Task: estimate the ωB97X-D3(BJ) result for the transition state for the gas-phase protolysis reaction Ta(NH2)2Br3 + NH3 → Ta(NH2)3Br2 + HBr (singlet path).
Answer: H-Br distance (forming bond) 1.57 Å and forming-bond H-Br Mayer BO 0.71

Task: estimate the r²SCAN-D4//ωB97X-D3(BJ) result for the gas-phase insertion W(CH3)6 + SiH2 → W(SiH2CH3)(CH3)5 (remark: the same calculation in ωB97M-V missed its lab check on transition metals' reaction enthalpies).
Answer: enthalpy change of the reaction at 298 K -296.1 kJ mol⁻¹

Q: What does HSE06 give for N on the S site (N_S) in tungstenite (WS2) (space group P6_3/mmc, #194) (2H polytype, at the measured lattice, charge -1, C3v symmetry, local vibrational mode: the 2nd highest of 3, 2-fold degenerate)?
A: The harmonic vibrational wavenumber is 592 1/cm.

Q: What does r²SCAN+rVV10 give for an isolated Mn adatom on Al(110) (remark: this method missed its lab check on metal adatoms; the adatom is metastable, as it's lower once it enters or rearranges the surface)?
A: The adatom adsorption energy, E_ads = E(slab+atom) − E(slab) − E(atom) is -3.105 eV.

Task: estimate the r²SCAN ΔSCF on r²SCAN+rVV10 geometries result for a Cl atom (bonded to Mo) of intact adsorbed MoOCl4 on adsorbate-free cubic-phase TaN(100) with structural distortion (coverage 0.65 per nm²) (remark: its lab check passed, but had no case like this; the thin slab distorts; the surface is metastable, as it has a lower form; partly dissociated, with a bond stretched by over 18%; the slab is probably too thin, so it may be 0.4 eV off; at best metastable, as a reacted form is lower).
Answer: Cl 2p3/2 core-level binding energy relative to EF (calibrated against one experimental peak) 197.09 eV

Q: What does PBE0-D3(BJ)//ωB97X-D3(BJ) give for the gas-phase ligand exchange NiCl2 + SiH(CH3)3 → NiHCl + SiCl(CH3)3 (remark: not checked against measurements)?
A: The enthalpy change of the reaction at 298 K is 30.5 kJ mol⁻¹.

Q: What does r²SCAN on r²SCAN+rVV10 geometries give for a C atom (in C9H21O3Ti; bonded to H, O and 2 C; C-O 1.44 Å, C-C 1.51 to 1.52 Å; one of 2 alike) of the adsorbed product of the step O-H* + Ti(OiPr)4 → O-Ti(OiPr)3* + iPrOH on hydroxylated (010) face of beta-Ga2O3 bearing 5.8 terminal and 5.8 bridging OH groups per square nanometer (coverage 0.73 per nm²) (remark: the product may have lower forms)?
A: The Bader charge on C in the ground state is 0.50 e, the Q_Bader of C (final state, incl. core-hole charge) is -0.58 e, the ΔN_Bader of the adsorbate (core-hole state minus ground state, overestimates charge transfer) is 0.16 and the range of initial-state C 1s core-level shifts among like atoms (max − min) is 0.28 eV.

Task: estimate the RPBE//r²SCAN+rVV10 result for the reaction PH3(g) + CH3* → PH2* + CH4(g) (exchange with a surface group; the molecule's H atom bonds to the surface group's C atom, and the rest of the molecule stays on the surface) at a surface Ga atom on otherwise bare GaP(110) surface (a neighbouring P bears H, 1.25 nm² cell) (remark: not checked against measurements).
Answer: energy barrier relative to the adsorbed reactants 1.19 eV, ΔETS (vs. separated reactants) 0.94 eV and reverse activation energy relative to the adsorbed products 1.42 eV